Calculated properties

formula; system; theory; remark; energy of removal at the most favourable site found, using surface ligands where any are needed [eV]
Br-adsorbed Si(100) (θ = 13.5 Br/nm², clean starting surface: p(2×2), buckled dimers); removal of one surface atom as SiBr4(g), 1.18 nm² cell; rev-vdW-DF2//r2SCAN+rVV10; "not checked against measurements; a rebuilt layer, which a real surface needn't reach; an upper bound"; 1.16